Simulation summary

We ran PBEsol on Na4HF3 [Pm-3m] and found that its compression modulus is 43 GPa.

When In2Al2P3As [Cmm2] is calculated with r2SCAN, the compression modulus is 76 GPa.

When MnFe3B2 [Fmm2] is calculated with PET-OMat-S (machine-learned potential), the compression modulus is 155 GPa.

When Si4SnGe3 [P-43m] is calculated with PBE, the compression modulus is 68 GPa.

When BiGaO3 [R32] is calculated with PBE, the compression modulus is 141 GPa.

When Li2BrCl [P4/mmm] is calculated with r2SCAN, the compression modulus is 32 GPa.

We ran PET-OMat-S (machine-learned potential) on Sc4GaN5 [C2/m] and found that its compression modulus is 192 GPa.

When Sc10InGaN12 [C2/m] is calculated with PET-OMAD-S (machine-learned potential), the compression modulus is 196 GPa.

We ran PBEsol on YInO3 [R32] and found that its compression modulus is 157 GPa.

When zinc-blende SiGe is calculated with r2SCAN, the compression modulus is 84 GPa.

We ran MACE-MPA-0 (machine-learned potential) on Li4TaBiNbVO12 [R3] and found that its compression modulus is 100 GPa.

When FePtNi2 [Pmmm] is calculated with PET-OMat-S (machine-learned potential), the compression modulus is 188 GPa.

When Ga2Al2P3As [Pmm2] is calculated with PBE, the compression modulus is 76 GPa.

When Zr2HO3 [Pn-3m] is calculated with MACE-MPA-0 (machine-learned potential), the compression modulus is 218 GPa.

We ran PET-MAD-S 1.6 (machine-learned potential) on AgCuF4 [P21/c] and found that its compression modulus is 23 GPa.

When AlGa3Sb4 [P-43m] is calculated with PBEsol, the compression modulus is 53 GPa.

We ran GFN1-xTB (tight binding) on B3 AlP and found that its compression modulus is 68 GPa. When it is measured, the bulk modulus is 95 GPa.

When GeSi4C [P3m1] is calculated with PET-MAD-S 1.6 (machine-learned potential), the compression modulus is 98 GPa.

We ran r2SCAN+rVV10 on Ca4SnPbO8 [P2/m] and found that its compression modulus is 128 GPa.

When MgZnF4 [I41md] is calculated with SevenNet-l3i5+D3(BJ) (machine-learned potential), the compression modulus is 99 GPa.

When Hf2CO [R-3m] is calculated with SevenNet-0 (machine-learned potential), the compression modulus is 212 GPa.

We ran PET-OMat-S (machine-learned potential) on In3Al3AsPSb4 [Cm] and found that its compression modulus is 45 GPa.

We ran PET-MAD-S 1.6 (machine-learned potential) on Mg2Zn2H5F3 [Cm] and found that its compression modulus is 73 GPa.

We ran PET-OMat-S (machine-learned potential) on ScTi3N4 [R-3m] and found that its compression modulus is 252 GPa.

We ran PET-OMAD-S+D3(BJ) (machine-learned potential) on Ga2AlPAs2 [P3m1] and found that its compression modulus is 76 GPa.

When ScInN2 [C2/m] is calculated with PET-OMat-S+D3(BJ) (machine-learned potential), the compression modulus is 183 GPa.

We ran SevenNet-l3i5 (machine-learned potential) on SrCaHf2O4F4 [Pm] and found that its compression modulus is 121 GPa.

When In4Se3S [P21] is calculated with PET-MAD-S 1.6 (machine-learned potential) (remark: doubtful: it relaxed to a cell whose proportions differ from the given one's by over 8%), the compression modulus is 30 GPa.

When CdO [Fm-3m] is calculated with PBE+D3, the compression modulus is 124 GPa. Experiment gives CdO (Fm-3m) a bulk modulus of 140 GPa.

We ran PET-OMAD-S (machine-learned potential) on SnSi2 [Cm] and found that its compression modulus is 66 GPa.

We ran MACE-MPA-0 (machine-learned potential) on Li8Se3S [Pm-3m] and found that its compression modulus is 34 GPa.

When HfTiNb4Mn2P4 [Pm] is calculated with MACE-MPA-0 (machine-learned potential), the compression modulus is 167 GPa.